Calculated properties

monoclinic In₂Sb₄Te₉ in #8, 2D slab, 1-layer by r2SCAN+D4 (remark: doubtful) => ionization potential 5.24 eV
(100)-oriented tetragonal K₄H₃F surface in #139, 8.2 Å thick film by r2SCAN => surface energy 0.17 J/m²
ScZnVO4 in Imma, F substituting for O (next to 2 Sc, 1 V and 1 Zn), 1 in 16 by r2SCAN+D3(BJ)-ATM => spin polarisation near the Fermi level 99.98 %, net spin moment of the cell 9 μB, largest spin moment on one atom 1.827 μB
A15 Ta₃Au, sodium substituting for gold, on 1 of 8 sublattice sites by BLYP => density of states within about 0.4 eV of the Fermi level 1.086 states/eV per atom
Hg3SSe2 in Cmc21, (100) surface, 6.4 Å film by PBEsol => surface energy 0.20 J/m²
BaSrMgAs2 in Cmc21, (100) surface, 6.8 Å film by PBEsol => electron affinity 3.25 eV
BaOsF6 in R-3m, K substituting for Ba, 1 in 4 by r2SCAN => lattice constant a 7.533 Å, lattice constant c 7.252 Å, mean distance from the doped site to its 12 nearest neighbours 2.911 Å, change in volume per atom 0.498 %
HgSb2Se2Cl2 in C2/m by r2SCAN => shear modulus (Hill average) 6.48 GPa, Young's modulus (Hill average) 17.01 GPa, Poisson's ratio (Hill average) 0.312, longitudinal speed of sound in a polycrystal 2.091 km/s, transverse speed of sound in a polycrystal 1.092 km/s, elastic Debye temperature 117.9 K